With rigid-ion Morse (force field), we obtain for TiSiO<sub>4</sub> (P-3m1) (P = 6 GPa) a mean atomic volume of 19.0 Å³/atom.
Calculations on SnGe<sub>3</sub>O<sub>8</sub> (Cmmm) (-2.4% uniaxial strain parallel to [010]) with PBE+D3 yield a conduction-band effective mass of 0.21 m₀.
Calculations on Hf<sub>2</sub>ZrSiO<sub>8</sub> (Cmm2) with MACE-MPA-0 (machine-learned potential) yield a mean atomic volume of 11.6 Å³/atom.
Calculations on NiAs-type MnSe (P63/mmc) with DFT (PBE) (remark: without LO-TO splitting) yield an ω<sub>max</sub>(Γ) of 195 1/cm.